Simulation summary

[PBE+D3(BJ)] WZrSe3Te (P3m1): theoretical band gap = 0.0 eV
[HSE06@PBE] SiO2 (P6422), -1.6% biaxial strain in the (0001) plane: theoretical band gap = 7.5 eV [measured: unstrained SiO2 (phase not stated): band gap 8.8 eV]
[PBE0@PBE] ZnMgO2 (Pmn2_1): theoretical band gap = 4.2 eV [measured: Mg0.5Zn0.5O (alloy): band gap 4.5 eV (film)]
[GFN1-xTB (tight binding)] zinc-blende SiGe (F-43m), at 6 GPa: theoretical band gap = 0.2 eV [measured: Si0.5Ge0.5 (alloy, amorphous): optical gap 1.45 eV (film, hydrogenated a-Si,Ge:H, about 50 at.% Ge, glow discharge, Tauc plot)]
[PBE+D3(BJ)] LiNaClBr (R3m), under uniaxial strain of -2.25% in the [0001] direction: theoretical band gap = 4.6 eV
[AM05] Nb2Ge3C5 (R3m): theoretical band gap = 0.0 eV
[PBEsol0] GaAlCu2Se4 (P-3m1): theoretical band gap = 1.7 eV [measured: CuAl0.5Ga0.5Se2 (alloy): band gap 2.21 eV (single crystal, 10 K, from A exciton series, wavelength-modulated reflectivity)]
[PBE] MoSeTe (P-6m2), (0001) in-plane biaxial strain of +2%, no out-of-plane cell relaxation: theoretical band gap = 0.0 eV